First-principles data

| Formula | Case | Functional | Remark | Effective CN of C | Mean interatomic distance from C to its bonded neighbors [Å] | Effective CN of Hf | Mean interatomic distance from Hf to its bonded neighbors [Å] | Effective CN of O | Mean interatomic distance from O to its bonded neighbors [Å] |
|---|---|---|---|---|---|---|---|---|---|
| tetragonal (P42/nmc) HfO2 doped with 3.12 at.% C (cation basis) | fully relaxed Hf31CO64 supercell, one special quasi-random structure | r2SCAN+rVV10 | the tetragonal cell is distorted, and is tetragonal only on average | 3.0 | 1.295 | 6.5 | 2.126 | 3.2 | 2.087 |